{"compound": "CaLa3Zn2", "space_group": "P4/mmm", "method": "DFT-r2SCAN", "mean Bader charge (La) [e]": 0.68, "mean Bader charge (Zn) [e]": -1.33}
{"compound": "tetragonal Ga₃Sn", "space_group": "I4/mmm", "method": "DFT-r2SCAN", "mean Bader charge (Ga) [e]": -0.01, "mean Bader charge (Sn) [e]": 0.04}
{"compound": "rhombohedral Sr₂LaRh", "space_group": "R3m", "method": "DFT-r2SCAN", "mean Bader charge (Sr) [e]": 0.52, "mean Bader charge (La) [e]": 0.86, "mean Bader charge (Rh) [e]": -1.86}
{"compound": "monoclinic CsGaBr₃", "space_group": "P2₁/c", "method": "r²SCAN+rVV10", "mean Bader charge (Cs) [e]": 0.86, "mean Bader charge (Ga) [e]": 0.96, "mean Bader charge (Br) [e]": -0.61}
{"compound": "cubic Ni₈Zn₃₆Ga₅", "space_group": "P4̄3m", "method": "DFT-r2SCAN", "mean Bader charge (Ni) [e]": -0.46, "mean Bader charge (Zn) [e]": 0.09, "mean Bader charge (Ga) [e]": 0.11}
{"compound": "tetragonal Sr₃MnTiO₇", "space_group": "I4mm", "method": "r²SCAN+U", "mean Bader charge (Sr) [e]": 1.60, "mean Bader charge (Mn) [e]": 2.00, "mean Bader charge (Ti) [e]": 2.36, "mean Bader charge (O) [e]": -1.31}
{"compound": "tetragonal Mg₄Pd₅In", "space_group": "P4/mmm", "method": "DFT-r2SCAN", "mean Bader charge (Mg) [e]": 1.58, "mean Bader charge (Pd) [e]": -1.38, "mean Bader charge (In) [e]": 0.57}
{"compound": "triclinic KCu₂VBr₈", "space_group": "P1̄", "method": "r²SCAN+rVV10", "mean Bader charge (K) [e]": 0.87, "mean Bader charge (Cu) [e]": 0.71, "mean Bader charge (V) [e]": 1.70, "mean Bader charge (Br) [e]": -0.50}
{"compound": "Sr2PdZn5", "space_group": "Cmcm", "method": "DFT-r2SCAN", "mean Bader charge (Sr) [e]": 1.35, "mean Bader charge (Pd) [e]": -1.15, "mean Bader charge (Zn) [e]": -0.31}
{"compound": "MgAl10O16", "space_group": "R3m", "method": "DFT-r2SCAN", "mean Bader charge (Mg) [e]": 1.75, "mean Bader charge (Al) [e]": 2.58, "mean Bader charge (O) [e]": -1.72}
{"compound": "hexagonal Mg₃Ag₃Ga₂", "space_group": "P6̄2m", "method": "DFT-r2SCAN", "mean Bader charge (Mg) [e]": 1.57, "mean Bader charge (Ag) [e]": -0.81, "mean Bader charge (Ga) [e]": -1.14}
{"compound": "orthorhombic HoSeF", "space_group": "Pnma", "method": "DFT-r2SCAN", "mean Bader charge (Ho) [e]": 2.11, "mean Bader charge (Se) [e]": -1.29, "mean Bader charge (F) [e]": -0.82}
{"compound": "monoclinic ordered MnNiGe₀.₂₅Si₀.₇₅", "space_group": "Pm", "method": "DFT-r2SCAN", "mean Bader charge (Mn) [e]": 0.69, "mean Bader charge (Ni) [e]": -0.52, "mean Bader charge (Ge) [e]": -0.42, "mean Bader charge (Si) [e]": -0.09}
{"compound": "monoclinic Co₂GeP", "space_group": "P2₁/c", "method": "DFT-r2SCAN", "mean Bader charge (Co) [e]": 0.04, "mean Bader charge (Ge) [e]": 0.22, "mean Bader charge (P) [e]": -0.30}
{"compound": "tetragonal C₂₈H₃₂ClCuN₈S₄", "space_group": "I4̄", "method": "r²SCAN+rVV10", "mean Bader charge (N) [e]": -1.32, "mean Bader charge (H) [e]": 0.22, "mean Bader charge (Cu) [e]": 0.48, "mean Bader charge (C) [e]": 0.16, "mean Bader charge (S) [e]": -0.15, "mean Bader charge (Cl) [e]": -0.75}
{"compound": "rhombohedral K₂Ca(CO₃)₂", "space_group": "R3̄m", "method": "DFT-r2SCAN", "mean Bader charge (K) [e]": 0.87, "mean Bader charge (Ca) [e]": 1.65, "mean Bader charge (C) [e]": 2.36, "mean Bader charge (O) [e]": -1.35}
{"compound": "Li2SrSiSe4", "space_group": "I-42m", "method": "DFT-r2SCAN", "mean Bader charge (Li) [e]": 0.89, "mean Bader charge (Sr) [e]": 1.55, "mean Bader charge (Si) [e]": 2.28, "mean Bader charge (Se) [e]": -1.40}
{"compound": "triclinic Rb₄BeO₃", "space_group": "P1̄", "method": "DFT-r2SCAN", "mean Bader charge (Rb) [e]": 0.79, "mean Bader charge (Be) [e]": 1.72, "mean Bader charge (O) [e]": -1.63}
{"compound": "monoclinic Y₃Ni₃Ga₈", "space_group": "C2/m", "method": "DFT-r2SCAN", "mean Bader charge (Y) [e]": 1.63, "mean Bader charge (Ni) [e]": -0.71, "mean Bader charge (Ga) [e]": -0.35}
{"compound": "orthorhombic Zr₂Ag₃In₃", "space_group": "Pmmm", "method": "DFT-r2SCAN", "mean Bader charge (Zr) [e]": 1.35, "mean Bader charge (Ag) [e]": -0.56, "mean Bader charge (In) [e]": -0.34}
{"compound": "orthorhombic TaNiAu", "space_group": "Imm2", "method": "DFT-r2SCAN", "mean Bader charge (Ta) [e]": 1.33, "mean Bader charge (Ni) [e]": -0.35, "mean Bader charge (Au) [e]": -0.99}
{"compound": "monoclinic CuZnGe₂O₆", "space_group": "C2/c", "method": "r²SCAN+U", "mean Bader charge (Cu) [e]": 1.31, "mean Bader charge (Zn) [e]": 1.42, "mean Bader charge (Ge) [e]": 2.46, "mean Bader charge (O) [e]": -1.27}
{"compound": "monoclinic ordered CaHf₀.₅Ti₀.₅N₂", "space_group": "P2/m", "method": "DFT-r2SCAN", "mean Bader charge (Ca) [e]": 1.42, "mean Bader charge (Hf) [e]": 2.36, "mean Bader charge (Ti) [e]": 2.06, "mean Bader charge (N) [e]": -1.81}
{"compound": "tetragonal Ag₂MgInS₄", "space_group": "I4̄", "method": "DFT-r2SCAN", "mean Bader charge (Ag) [e]": 0.48, "mean Bader charge (Mg) [e]": 1.67, "mean Bader charge (In) [e]": 1.34, "mean Bader charge (S) [e]": -0.99}
{"compound": "monoclinic La₆IrCl₁₁", "space_group": "C2/m", "method": "r²SCAN+rVV10", "mean Bader charge (La) [e]": 1.80, "mean Bader charge (Ir) [e]": -2.40, "mean Bader charge (Cl) [e]": -0.76}
{"compound": "AuGeS", "space_group": "Pmn21", "method": "DFT-r2SCAN", "mean Bader charge (Au) [e]": -0.17, "mean Bader charge (Ge) [e]": 0.82, "mean Bader charge (S) [e]": -0.65}
{"compound": "cubic K₄Al₃Si₃O₁₂", "space_group": "P4̄3n", "method": "DFT-r2SCAN", "mean Bader charge (K) [e]": 0.81, "mean Bader charge (Al) [e]": 2.59, "mean Bader charge (Si) [e]": 3.34, "mean Bader charge (O) [e]": -1.71}
{"compound": "Sc3IrGa3Si2", "space_group": "P-62m", "method": "DFT-r2SCAN", "mean Bader charge (Sc) [e]": 1.54, "mean Bader charge (Ir) [e]": -1.81, "mean Bader charge (Ga) [e]": 0.06, "mean Bader charge (Si) [e]": -1.49}
{"compound": "tetragonal Hf₂Pd₃Zn", "space_group": "P4mm", "method": "DFT-r2SCAN", "mean Bader charge (Hf) [e]": 1.72, "mean Bader charge (Pd) [e]": -1.06, "mean Bader charge (Zn) [e]": -0.24}
{"compound": "In2Mo2O7(SeO3)2·H2O", "space_group": "C2/c", "method": "DFT-r2SCAN", "mean Bader charge (In) [e]": 2.08, "mean Bader charge (Mo) [e]": 2.79, "mean Bader charge (H) [e]": 0.65, "mean Bader charge (Se) [e]": 2.12, "mean Bader charge (O) [e]": -1.09}
{"compound": "orthorhombic MnPd₂Te₂", "space_group": "Ibam", "method": "DFT-r2SCAN", "mean Bader charge (Mn) [e]": 0.83, "mean Bader charge (Pd) [e]": -0.24, "mean Bader charge (Te) [e]": -0.17}
{"compound": "tetragonal Sr₅InSi₂", "space_group": "I4/mcm", "method": "DFT-r2SCAN", "mean Bader charge (Sr) [e]": 1.25, "mean Bader charge (In) [e]": -2.50, "mean Bader charge (Si) [e]": -1.87}